First-principles data

formula, space group, case, method, remark, result
ZrGe2 (zirconium digermanide), P6222, -, HSE, -, density of states within about 0.2 eV of the Fermi energy 0.292 states/eV per atom
HfSi5N8, I-4, -, evGW0@r2SCAN, -, calculated smallest direct gap 5.180 eV
InTi2Ge, P4/mmm, -, GGA-PBEsol, without LO-TO splitting, maximum zone-center phonon frequency (no LO-TO splitting) 280 1/cm
AgBa2B2O6, C2/m, -, vdW-DF2, doubtful: it includes the strain energy of another functional's geometry, ΔHf -2.59 eV atom⁻¹
Al5Ag6Ti, Cmmm, biaxially strained by +1% in the (001) plane, r²SCAN, -, a 4.103 Å; cell length b 12.38 Å; unit cell dimension c 7.806 Å; mass per unit volume 6.951 g/cc; nearest-neighbor distance averaged over all atoms 2.781 Å; shortest center-to-vertex distance in the Al coordination polyhedron 2.733 Å
XeF3, P21/c, -, HSE06+D3(BJ), -, calculated electronic band gap 4.73 eV
ordered Sn0.5Ge0.5O2, Cmmm, -, TPSS, -, V/N 10.9 Å³/atom
C8H8Fe2N8O4S2, P-1, external pressure of 0.5 GPa, r2SCAN+D3(BJ), doubtful: a label or description may not fit the structure that was computed, lowest zone-center optical phonon frequency (negative if imaginary) 31.12 1/cm
LiO2I, Cmcm, -, LDA, doubtful: it relaxed to a cell whose proportions differ from the given one's by over 8%, V/N 14.5 Å³/atom
GaNi5P, P4/mmm, -, SevenNet-l3i5 (machine-learned potential), -, bulk modulus 189 GPa
Ti2HfN3, C2/m, -, r²SCAN, -, ΔHf -1.97 eV atom⁻¹
TaVCo3Cu, R3m, -, r2SCAN+rVV10, "doubtful: the cells may be in different spin or electronic states, so their differences needn't come from the stated change", V/N 11.9 Å³/atom
MgLi2SiTe4, I-4, -, GGA-PBEsol, -, second-order elastic constant C33 34.59 GPa; second-order elastic constant C44 13.78 GPa; polycrystalline Poisson's ratio ν (Hill average) 0.346; aggregate compressional wave velocity VP 3.167 km s⁻¹; aggregate shear-wave velocity VS 1.535 km s⁻¹; Debye temperature from elastic wave velocities 165.0 K
MoRu3NiSi7, Pmm2, -, r²SCAN, -, density of states within about 0.4 eV of the Fermi energy 0.430 states/eV per atom
Fe9Hf2Sc, R-3m, -, vdW-DF2, -, density of states within about 0.4 eV of the Fermi energy 1.156 states/eV per atom; spin polarisation of the electronic states near the Fermi level -12.40 %; largest atomic spin magnetic moment 1.636 μB
KCu4As3, P4/mmm, -, r²SCAN, -, V/N 18.9 Å³/atom
ordered Mg0.2Cd0.4Zn0.4O, C222, -, MACE-MPA-0 (machine-learned potential), -, V/N 14.1 Å³/atom
Ni5CrC2N2, Cm, external pressure of 1.5 GPa, LDA, -, density of states within about 0.2 eV of the Fermi energy 0.588 states/eV per atom
In3AuPt2La3, P-62m, -, GGA-PBEsol, -, density of states within about 0.2 eV of the Fermi energy 0.656 states/eV per atom
TiSe3 (titanium triselenide), Cmcm, -, HSE06+D3(BJ), doubtful, calculated smallest direct gap 0.637 eV
GaNi2Sc, Cmcm, -, MACE-MPA-0 (machine-learned potential), without LO-TO splitting, maximum zone-center phonon frequency (no LO-TO splitting) 256 1/cm
Al2MgCo4Mn, Pmmm, -, HSE, doubtful: the cell isn't fully relaxed, calculated electronic band gap 0.00 eV
Y2CoNi, P4/mmm, -, HSE, -, second-order elastic constant C13 27.83 GPa; second-order elastic constant C33 127.7 GPa; second-order elastic constant C44 42.47 GPa; largest atomic spin magnetic moment 1.602 μB; polycrystalline Poisson's ratio ν (Hill average) 0.220; aggregate compressional wave velocity VP 4.552 km s⁻¹
La2Fe2SiGe3, P1, -, r2SCAN+rVV10, doubtful: it includes the strain energy of another functional's geometry, ΔHf -0.50 eV atom⁻¹